Cs2TeAt6 (space group I4/mmm) by HSE06 -> electron effective mass 0.21 m0
monoclinic RbCrSe2 (space group C2/c) by r2SCAN (remark: doubtful) -> electron effective mass 1.50 m0
trigonal LiAcFeH6 (space group P3m1) by PBEsol -> electron effective mass 0.86 m0
CuGaTi2S6 (space group R3) by PBEsol (remark: doubtful: the gap is so narrow that the bands may be inverted) -> electron effective mass 0.57 m0
Y2SnTe4 (space group Cm), at 2 GPa by TASK (remark: doubtful) -> electron effective mass 0.45 m0
tetragonal Rb2SrF2I2 (space group I4/mmm) by PBEsol+D3(BJ) -> electron effective mass 0.34 m0
Hf2SnS4Se2 (space group P3m1) by HSE06+D3 -> electron effective mass 0.48 m0
orthorhombic Cs3NbO4 (space group Imm2) by PBEsol -> electron effective mass 0.53 m0
monoclinic AlBNP (space group C2/m), pressure: 10 GPa by MN15-L -> electron effective mass 0.49 m0
C8H12P4 (space group P-1) by HSE06+D3 (remark: doubtful) -> electron effective mass 2.11 m0
SrPb5Te6 (space group C2/m), on the lattice of SrCa5Te6 by r2SCAN -> electron effective mass 0.17 m0
Al4As3Sb (space group R3m), +2% uniaxial strain along [0001], other dimensions held by LAK (remark: doubtful) -> electron effective mass 0.13 m0